First-principles data

compound, symmetry, system, functional, remark, result
copper (Cu), "Fm-3m, no. 225", "freestanding 3.04-nm-thick (100)-oriented thin film, 17 ML, T = 300 K, I ∥ [011], atomic-sphere projection", r2SCAN meta-GGA, -, "G_layer/G_total (ballistic, layer 7 from the top) 5.9 %; G_layer/G_total (ballistic, layer 8 from the top) 5.9 %; G_layer/G_total (ballistic, layer 9 from the top) 6.0 %"
elemental rhodium (Rh), "Fm-3m, no. 225", "freestanding 0.66-nm-thick (111)-oriented thin film, 3-atomic-layer slab, ordered Cl adsorption on the top side at 8 × 10¹⁴ atoms/cm², conduction along [10-1] at 300 K, site-projected within atomic spheres", r2SCAN meta-GGA, the adsorbed atoms are so close that they probably repel and overlap, "fraction of the ballistic conductance carried by the adsorbed Cl atoms 2.7 %; G_layer/G_total (ballistic, layer 1 from the top) 30.1 %; G_layer/G_total (ballistic, layer 2 from the top) 34.0 %; G_layer/G_total (ballistic, layer 3 from the top) 33.2 %"
elemental ruthenium (Ru), "P63/mmc, no. 194", "freestanding NW (wire axis ∥ [10-10], D = 1.15 nm), 36-atom repeat unit, axial transport at 300 K, atomic-sphere projection", r2SCAN meta-GGA, "magnetic here, unlike the bulk, perhaps spuriously; functionals differ widely on its moments", ballistic conductance fraction at undercoordinated sites 74.0 %
titanium monoaluminide (TiAl), "P4/mmm, no. 123", "freestanding 0.69-nm-thick (111)-oriented thin film, indices of the four-atom cell, 3 atomic layers, 300 K, current along [1-10], by projection on atomic spheres", r2SCAN meta-GGA, "magnetic here, unlike the bulk, perhaps spuriously; functionals differ widely on its moments", fraction of the ballistic conductance carried by layer 1 from the top (Al/Ti) 35.0 %; fraction of the ballistic conductance carried by layer 2 from the top (Al/Ti) 30.0 %
nickel monoaluminide (NiAl), "Pm-3m, no. 221", "freestanding NW (wire axis ∥ [100], D = 0.91 nm), periodic Al8Ni8 cell of 16 atoms, current parallel to the wire at 300 K, weighted by atomic-sphere projections", r2SCAN meta-GGA, "magnetic here, unlike the bulk, perhaps spuriously; functionals differ widely on its moments", ballistic conductance fraction at undercoordinated sites 76.0 %
rhodium monosilicide (RhSi), "P213, no. 198", "freestanding NW (wire axis ∥ [110], D = 0.86 nm), periodic Rh15Si15 cell of 30 atoms, current parallel to the wire at 300 K, weighted by atomic-sphere projections", r2SCAN meta-GGA, "magnetic here, unlike the bulk, perhaps spuriously; functionals differ widely on its moments; another spin state competes; the k-mesh may miscount a channel", ballistic conductance fraction at undercoordinated sites 80.0 %
niobium monoarsenide (NbAs), "I41md, no. 109", "freestanding 1.77-nm-thick (001)-oriented thin film, 12-atomic-layer slab with different top and bottom surfaces, ordered adsorption of O at 8.3 atoms nm⁻² on the Nb-terminated top, at 300 K, in-plane transport along the better-conducting <100> direction, site-projected within atomic spheres", r2SCAN meta-GGA, -, proportion of the total ballistic conductance G_bal in atomic plane 12 from the top (a plane of arsenic) 10.7 %
metallic silver (Ag), "Fm-3m, no. 225", "freestanding 1.16-nm-thick (110)-oriented thin film, 8 ML, T = 300 K, I ∥ [1-10], atomic-sphere projection", r2SCAN meta-GGA, -, "G_layer/G_total (ballistic, layer 1 from the top) 12.2 %; G_layer/G_total (ballistic, layer 2 from the top) 12.4 %; G_layer/G_total (ballistic, layer 3 from the top) 12.6 %; G_layer/G_total (ballistic, layer 4 from the top) 12.8 %"
cobalt monoaluminide (CoAl), "Pm-3m, no. 221", "freestanding 1.2-nm-thick (110)-oriented thin film, 6-atomic-layer slab, ordered Cl adsorption on the top side at 8.9 × 10¹⁴ atoms/cm², conduction along [001] at 300 K, site-projected within atomic spheres", GGA-PBEsol, the adsorbed atoms are so close that they probably repel and overlap, fraction of the ballistic conductance carried by the adsorbed Cl atoms 1.6 %; fraction of the ballistic conductance carried by layer 1 from the top (Al/Co) 20.1 %; fraction of the ballistic conductance carried by layer 2 from the top (Al/Co) 15.0 %; fraction of the ballistic conductance carried by layer 3 from the top (Al/Co) 9.4 %; fraction of the ballistic conductance carried by layer 4 from the top (Al/Co) 9.9 %; fraction of the ballistic conductance carried by layer 5 from the top (Al/Co) 14.2 %
CuAl2, I4/mcm, "free-standing 1.84 nm thick (110) film, 17 atomic layers, both faces Al-terminated and cut 1.35 Å above the next Al layer, with 4.9 O atoms/nm² adsorbed in an ordered layer on the top face, 300 K, current along [001], by projection on atomic spheres", r2SCAN meta-GGA, -, proportion of the total ballistic conductance G_bal in atomic plane 6 from the top (a plane of aluminum) 2.9 %; proportion of the total ballistic conductance G_bal in atomic plane 7 from the top (a plane of copper) 14.1 %; proportion of the total ballistic conductance G_bal in atomic plane 8 from the top (a plane of aluminum) 2.5 %; proportion of the total ballistic conductance G_bal in atomic plane 9 from the top (a plane of aluminum) 5.1 %; proportion of the total ballistic conductance G_bal in atomic plane 10 from the top (a plane of aluminum) 2.4 %; proportion of the total ballistic conductance G_bal in atomic plane 11 from the top (a plane of copper) 13.3 %
moly disilicide (MoSi2), "I4/mmm, no. 139", "freestanding 0.59-nm-thick (101)-oriented thin film, 6-atomic-layer slab, Si-terminated on both sides, unrelaxed spacing of 0.99 Å to the subsurface Mo layer, T = 300 K, transport along [010], projected onto atomic spheres", r2SCAN meta-GGA, -, proportion of the total ballistic conductance G_bal in atomic plane 1 from the top (a plane of silicon) 8.0 %; proportion of the total ballistic conductance G_bal in atomic plane 2 from the top (a plane of molybdenum) 38.5 %; proportion of the total ballistic conductance G_bal in atomic plane 3 from the top (a plane of silicon) 3.5 %
iridium (Ir), "Fm-3m, no. 225", "freestanding NW (wire axis ∥ [100], D = 0.65 nm), 9-atom repeat unit, axial transport at 300 K, atomic-sphere projection", r2SCAN meta-GGA, "magnetic here, unlike the bulk, perhaps spuriously; functionals differ widely on its moments; its moments gain little, and may vanish with more k-points; a lower magnetic state may have been missed", ballistic conductance fraction at undercoordinated sites 93.0 %
Al1 Ir1, "Pm-3m, no. 221", "freestanding 0.64-nm-thick (110)-oriented thin film, 3-atomic-layer slab, ordered O adsorption on the top side at 7.9 × 10¹⁴ atoms/cm², conduction along [001] at 300 K, site-projected within atomic spheres", r2SCAN meta-GGA, -, fraction of the ballistic conductance carried by the adsorbed O atoms 5.4 %; fraction of the ballistic conductance carried by layer 1 from the top (Al/Ir) 33.4 %; fraction of the ballistic conductance carried by layer 2 from the top (Al/Ir) 29.4 %; fraction of the ballistic conductance carried by layer 3 from the top (Al/Ir) 31.8 %
TaN, P-6m2, "free-standing 1.01 nm thick (0001) film, 7 atomic layers, both faces Ta-terminated, 300 K, current along [11-20], by projection on atomic spheres", r2SCAN meta-GGA, "magnetic here, unlike the bulk, perhaps spuriously; functionals differ widely on its moments; another spin state competes", proportion of the total ballistic conductance G_bal in atomic plane 1 from the top (a plane of tantalum) 43.2 %; proportion of the total ballistic conductance G_bal in atomic plane 2 from the top (a plane of nitrogen) 1.4 %; proportion of the total ballistic conductance G_bal in atomic plane 3 from the top (a plane of tantalum) 5.1 %; proportion of the total ballistic conductance G_bal in atomic plane 4 from the top (a plane of nitrogen) 0.4 %; proportion of the total ballistic conductance G_bal in atomic plane 5 from the top (a plane of tantalum) 5.1 %; proportion of the total ballistic conductance G_bal in atomic plane 6 from the top (a plane of nitrogen) 1.4 %
TiSi2, Fddd, "free-standing 1.98 nm thick (111) film, with a the shortest axis and c the longest, 32 atomic layers, both faces Si-terminated and cut 0.28 Å above the next Si layer, 300 K, current along [1-10], by projection on atomic spheres", r2SCAN meta-GGA, partly reconstructed from the ideal cut, proportion of the total ballistic conductance G_bal in atomic plane 13 from the top (a plane of silicon) 0.7 %; proportion of the total ballistic conductance G_bal in atomic plane 14 from the top (a plane of silicon) 0.8 %; proportion of the total ballistic conductance G_bal in atomic plane 15 from the top (a plane of silicon) 0.7 %; proportion of the total ballistic conductance G_bal in atomic plane 16 from the top (a plane of titanium) 6.6 %
osmium (Os), "P63/mmc, no. 194", "freestanding 4.1-nm-thick (0001)-oriented thin film, 19 ML, T = 300 K, I ∥ [11-20], atomic-sphere projection", r2SCAN meta-GGA, a lower magnetic state may have been missed, "G_layer/G_total (ballistic, layer 7 from the top) 5.1 %; G_layer/G_total (ballistic, layer 8 from the top) 5.1 %; G_layer/G_total (ballistic, layer 9 from the top) 5.1 %; G_layer/G_total (ballistic, layer 10 from the top) 5.1 %"
tantalum monophosphide (TaP), "I41md, no. 109", "freestanding NW (wire axis ∥ [100], D = 0.78 nm), periodic Ta5P5 cell of 10 atoms, current parallel to the wire at 300 K, weighted by atomic-sphere projections", r2SCAN meta-GGA, very sensitive to the Fermi level, ballistic conductance fraction at undercoordinated sites 91.0 %
titanium trialuminide (Al3Ti), "I4/mmm, no. 139", "freestanding 1.93-nm-thick (001)-oriented thin film, D022 structure, 9 atomic layers, both faces Al-terminated, 300 K, current along [010], by projection on atomic spheres", r2SCAN meta-GGA, -, proportion of the total ballistic conductance G_bal in atomic plane 1 from the top (a plane of aluminum) 2.8 %; fraction of the ballistic conductance carried by layer 2 from the top (Al/Ti) 19.7 %; proportion of the total ballistic conductance G_bal in atomic plane 3 from the top (a plane of aluminum) 1.9 %; fraction of the ballistic conductance carried by layer 4 from the top (Al/Ti) 24.3 %; proportion of the total ballistic conductance G_bal in atomic plane 5 from the top (a plane of aluminum) 2.6 %
RuSi, Pm-3m, "free-standing 1.77 nm thick (111) film, 21 atomic layers, both faces Si-terminated, 300 K, current along [10-1], by projection on atomic spheres", r2SCAN meta-GGA, -, proportion of the total ballistic conductance G_bal in atomic plane 7 from the top (a plane of silicon) 2.2 %; proportion of the total ballistic conductance G_bal in atomic plane 8 from the top (a plane of ruthenium) 6.7 %; proportion of the total ballistic conductance G_bal in atomic plane 9 from the top (a plane of silicon) 2.0 %; proportion of the total ballistic conductance G_bal in atomic plane 10 from the top (a plane of ruthenium) 7.3 %; proportion of the total ballistic conductance G_bal in atomic plane 11 from the top (a plane of silicon) 2.0 %
nickel monosilicide (NiSi), "Pnma, no. 62", "freestanding NW (wire axis ∥ [010], D = 1.65 nm), periodic Ni30Si30 cell of 60 atoms, current parallel to the wire at 300 K, weighted by atomic-sphere projections", r2SCAN meta-GGA, partly reconstructed from the ideal cut, ballistic conductance fraction at undercoordinated sites 57.0 %
W, Im-3m, "free-standing 1.83 nm thick (111) film, 20 atomic layers, 300 K, current along [10-1], by projection on atomic spheres", r2SCAN meta-GGA, -, "G_layer/G_total (ballistic, layer 1 from the top) 9.1 %; G_layer/G_total (ballistic, layer 2 from the top) 4.8 %; G_layer/G_total (ballistic, layer 3 from the top) 7.9 %; G_layer/G_total (ballistic, layer 4 from the top) 4.5 %; G_layer/G_total (ballistic, layer 5 from the top) 3.3 %; G_layer/G_total (ballistic, layer 6 from the top) 4.3 %"
scandium trialuminide (Al3Sc), "Pm-3m, no. 221", "freestanding 0.61-nm-thick (100)-oriented thin film, conduction along [010] at 300 K, decomposed by atomic-sphere projection, ordered array of 6 oxygen adatoms per nm² on the upper face of 3 atomic layers ending in aluminum on both sides", r2SCAN meta-GGA, -, fraction of the ballistic conductance carried by the adsorbed O atoms 9.1 %; proportion of the total ballistic conductance G_bal in atomic plane 1 from the top (a plane of aluminum) 12.2 %; fraction of the ballistic conductance carried by layer 2 from the top (Al/Sc) 53.9 %; proportion of the total ballistic conductance G_bal in atomic plane 3 from the top (a plane of aluminum) 24.8 %
ruthenium monoaluminide (RuAl), "Pm-3m, no. 221", "freestanding NW (wire axis ∥ [110], D = 0.98 nm), periodic Al12Ru12 cell of 24 atoms, current parallel to the wire at 300 K, weighted by atomic-sphere projections", r2SCAN meta-GGA, "magnetic here, unlike the bulk, perhaps spuriously", ballistic conductance fraction at undercoordinated sites 91.0 %
Mo, Im-3m, "free-standing 2.9 nm thick (110) film, 13 atomic layers, with 7.1 H atoms/nm² adsorbed in an ordered layer on the top face, 300 K, current along [1-1-1], by projection on atomic spheres", r2SCAN meta-GGA, -, "fraction of the ballistic conductance carried by the adsorbed H atoms 0.1 %; G_layer/G_total (ballistic, layer 1 from the top) 11.4 %; G_layer/G_total (ballistic, layer 2 from the top) 6.3 %; G_layer/G_total (ballistic, layer 3 from the top) 7.0 %; G_layer/G_total (ballistic, layer 4 from the top) 7.0 %; G_layer/G_total (ballistic, layer 5 from the top) 7.0 %"